* cubic ZrCu2Zn (space group Fm-3m), element: Zn: PBEsol, harmonic 1D u_rms (Zn, 298 K, PBEsol) 0.087 angstrom